Calculated properties

Y3PSb2 [I4/mmm, #139], (110) face, film thickness 11.9 Å
functional: MS-B86bl
calculated band gap: 0.00 eV

LaGaAl3 [I4mm, #107]
functional: r2SCAN+rVV10+SOC
remark: doubtful: it includes the strain energy of another functional's geometry
heat of formation: -0.48 eV/atom

TiMoAuAl [Pmmm], Nb substituting for Ti, 1 in 8
functional: HSE06
substitutional energy: 0.45 eV

NbCr2Mn3Ru6 [C2/m, #12]
functional: HSE06
mean density of states in a window of roughly ±0.4 eV centred on E_F: 0.487 states/eV per atom
spin polarization P close to the Fermi level: 53.23 %
largest local magnetic moment (spin contribution): 3.967 μ_B

chalcopyrite CdGeP2 [I-42d], V substituting for Cd, 10% V
functional: r2SCAN
total spin magnetic moment of the cell: 3 μ_B
largest local magnetic moment (spin contribution): 2.254 μ_B

Ca4Sb2S [I-42d, #122], neutral vacancy on the calcium sublattice, 28-site supercell
functional: r2SCAN
mean outward NN displacement Δr around the defect: -0.076 angstrom
largest atomic shift in the host crystal: 0.810 angstrom

MoNi3 [Pmmn, #59], (001) face, film thickness 8.8 Å
functional: PBEsol
mean density of states in a window of roughly ±0.2 eV centred on E_F: 0.810 states/eV per atom

Ca5As4P4 [C2/m, #12], neutral lithium in an interstitial position, 26-atom supercell, referenced to the pure elements
functional: HSE06
remark: doubtful: it includes the strain energy of another functional's geometry
E_f: 0.67 eV

VPt7 [I4/mmm, #139], (100) face, film thickness 5.8 Å
functional: PBEsol
net magnetization: 0.02 μ_B/atom

NaAcPb2S4 [I4/mmm, #139], (100) face, film thickness 14.8 Å
functional: r2SCAN
calculated minimum vertical band gap: 1.383 eV

Nb5Te4 [I4/m, #87]
functional: PBEsol
mean density of states in a window of roughly ±0.4 eV centred on E_F: 0.619 states/eV per atom

SnGe5Si8 [R3m], neutral Ge interstitial, 42-atom cell
functional: r2SCAN
mean density of states in a window of roughly ±0.4 eV centred on E_F: 0.123 states/eV per atom

Sc5ZrP6 [C2/m], (010) surface, 16.7 Å film
functional: vdW-DF-cx
remark: doubtful: it includes the strain energy of another functional's geometry
surface energy per unit area: 1.84 J/m²

In2Ga2SSe3 [Pm, #6]
functional: PET-OMat-S+D3(BJ) (machine-learned potential)
cell volume per atom: 26.0 Å3/atom

Ta2NbIn2Se6 [R32]
functional: r2SCAN
calculated band gap: 0.00 eV

wurtzite-stannite CZGS [Pmn2_1, #31], cobalt on the copper site, doped with 12.5% cobalt
functional: PBEsol+DMFT
largest long-lived d-shell local moment in the paramagnetic state: 1.897 μ_B
largest equal-time local magnetic moment of any d shell: 1.972 μ_B